{"formula": "AlInMgO4", "sg": "R3m", "xc": "MACE-MPA-0 (machine-learned potential)", "Hill-averaged shear modulus GH [GPa]": 66.60, "Hill-averaged Young's modulus [GPa]": 174.6, "elastic stiffness coefficient c11 [GPa]": 236.1, "elastic stiffness coefficient c12 [GPa]": 119.4, "elastic stiffness coefficient c13 [GPa]": 104.1, "elastic stiffness coefficient c33 [GPa]": 257.4}
{"formula": "ClCs3I3Rb", "sg": "R-3m", "xc": "MACE-MPA-0 (machine-learned potential)", "formation energy [eV/atom]": -1.70}